## rhodochrosite (MnCO3) (R-3c)
LDA+U results
mean electron mass: 1.38 m_e

## orthorhombic CaPbZr<sub>2</sub>O<sub>6</sub> (Pmm2)
DFT (r2SCAN) results
remark: doubtful
mean electron mass: 0.86 m_e

## monoclinic WMo<sub>3</sub>S<sub>6</sub>Se<sub>2</sub> (Cm), at 4 GPa
r2SCAN+rVV10 results
remark: doubtful
mean electron mass: 0.52 m_e

## trigonal Y<sub>2</sub>O<sub>2</sub>Se (P-3m1), +2% uniaxial strain along [0001], other dimensions held
DFT (PBEsol) results
mean electron mass: 0.61 m_e